Computed values

SevenNet-l3i5 (machine-learned potential) gives a Pd atom occupying a Ni lattice site in NiAl in R-3m, No. 166 (+1.6% (0001) biaxial strain ({111} of the parent cubic lattice), 1 out of 16 replaced) a substitution energy of -0.35 eV.
PBE+D3(BJ) predicts that a Br atom occupying a Te lattice site in WVS2Te2 in P-6m2, No. 187 (site fraction 1/8) has a substitution energy of -1.00 eV.